Calculated properties

Ru (P6$_3$/mmc), complex of an interstitial H atom and a substitutional S_Ru defect, 96-site supercell, pair separation 4.29 Å, 1 common host neighbor, H coordinated by 6 Ru
functional: r²SCAN
displacement of S from the ideal lattice site: 0.49 angstrom